DFT results

BaPbHgO2Br2 (No. 8)
functional: DFT-PBEsol
remark: without LO-TO splitting
highest optical phonon frequency at Γ: 560 cm^-1